Computed values

We ran r²SCAN on Sc6Ru5Si in Cmmm and found that its imaginary part of the interband dielectric function at 3 eV is 15 and its imaginary part of the interband dielectric function at 5 eV is 12.
We ran r²SCAN on CePt5 in P6/mmm and found that its imaginary part of the interband dielectric function at 0.5 eV is 54, its imaginary part of the interband dielectric function at 0.75 eV is 46, its imaginary part of the interband dielectric function at 1 eV is 49, its imaginary part of the interband dielectric function at 1.25 eV is 39, its imaginary part of the interband dielectric function at 1.5 eV is 37 and its imaginary part of the interband dielectric function at 2 eV is 26.
When Ni6RuGa in Fmmm is calculated with r²SCAN, the imaginary part of the interband dielectric function at 0.5 eV is 89, the imaginary part of the interband dielectric function at 0.75 eV is 69, the imaginary part of the interband dielectric function at 1 eV is 60, the imaginary part of the interband dielectric function at 1.25 eV is 54, the imaginary part of the interband dielectric function at 1.5 eV is 42 and the imaginary part of the interband dielectric function at 2 eV is 25.
When SrCaGe4 in Immm is calculated with r²SCAN, the imaginary part of the interband dielectric function at 0.5 eV is 39, the imaginary part of the interband dielectric function at 0.75 eV is 29, the imaginary part of the interband dielectric function at 1 eV is 22, the imaginary part of the interband dielectric function at 1.25 eV is 12, the imaginary part of the interband dielectric function at 1.5 eV is 9.7 and the imaginary part of the interband dielectric function at 2 eV is 9.5.